Computed values

| crystal | case | functional | remark | H–N separation at the saddle point for the bond that forms [angstrom] | Mo–H separation at the saddle point for the bond that forms [angstrom] | H-H distance at the transition state, for a bond that the reaction breaks [angstrom] | lower bound on the saddle-point imaginary frequency [cm-1] |
|---|---|---|---|---|---|---|---|
| a-HfO$_2$ (6.7 OH/nm²) after the reaction O-H* + Mo(NtBu)2(NMe2)2 → O-Mo(NtBu)2(NMe2)* + HNMe2 | reaction Mo(NtBu)2(NMe2)* + H2 → MoH(NtBu)(NHtBu)(NMe2)*, 2.39 nm² cell | r2SCAN+rVV10 | one patch of a glass that a learned potential made; other bonds change too; the reference surface relaxed to a lower form | 1.32 | 1.84 | 1.10 | 1158 |